1. SrTeWO6 in P3, on the lattice of BaTeWO6: DD-r2SCANH computed band gap 5.16 eV
2. Ni12In3Sn in P4/mmm: DFT (r2SCAN) ρ 9.597 g/cm³, mean NN distance 2.610 Å, unit cell dimension a 3.696 Å, c-axis length 14.79 Å, avg. NN distance at the Ni site (12 neighbors) 2.614 Å
3. Nb5Al3C in P63/mcm, #193: SevenNet-0 (machine-learned potential) formation energy -0.42 eV per atom
4. Ti5CuNi2 in P42/mmc, #131: DFT (PBEsol) atomic volume 13.9 Å³ per atom
5. Sc2CoSiGe in C2/m, #12: optB88-vdW electronic DOS in a window of about ±0.2 eV centered on the Fermi energy 0.638 states/eV per atom
6. SnHg3S4 in P-43m, #215, -1% biaxial strain in the (001) plane: DFT (LDA) (remark: doubtful: the gap is so narrow that the bands may be inverted) m_h* (harmonic average over directions) 0.943 m₀
7. Pb2ZrSnO6 in Pm: DFT (r2SCAN) effective mass of electrons 0.43 m₀
8. monoclinic benzene (C6H6), -3% biaxial strain in the (001) plane: r2SCAN+D3(BJ)-ATM elastic strain energy 0.684 meV atom⁻¹, average of the two in-plane principal stresses (tension taken as positive) -0.424 GPa
9. FeCo3Au3 in Cm, #8: DFT (r2SCAN) electronic DOS in a window of about ±0.2 eV centered on the Fermi energy 0.554 states/eV per atom, degree of spin polarisation around E_F -54.31 %, maximum local spin moment 3.155 Bohr magnetons
10. Ir9Pt in P-6m2, #187: DFT (LDA) computed band gap 0.00 eV
11. Cs2NaAgF6 in Fm-3m, #225: DFT (r2SCAN) computed band gap 0.00 eV
12. TlHgSbBr6 in P312, #149: DFT (PBEsol) C13 12.31 GPa, C33 14.86 GPa, C44 5.98 GPa, Poisson's ratio (Voigt–Reuss–Hill average) 0.369, aggregate compressional wave velocity V_P 2.025 km/s, v_t (polycrystal) 0.923 km/s
13. C2H6Cl5SeTa in Cmc21, #36, +2% biaxial strain in the (001) plane: r2SCAN+D3(BJ) m_h* (harmonic average over directions) 4.710 m₀, elastic strain energy 0.763 meV atom⁻¹, average of the two in-plane principal stresses (tension taken as positive) 0.321 GPa
14. Cr3Si-type Mo3Pt: HSE12s computed band gap 0.00 eV [measured: band gap = 0 eV (A15, a metal, no gap)]
15. Mn2S3 (manganese(III) sulfide) in R-3c, #167, -1.5% biaxial strain in the (0001) plane: hybrid DFT (HSE06) maximum local spin moment 3.423 Bohr magnetons
16. LiCdCl3 in C2/m, #12: r2SCAN+D3(BJ) mean first-shell distance at the Cl site 2.497 Å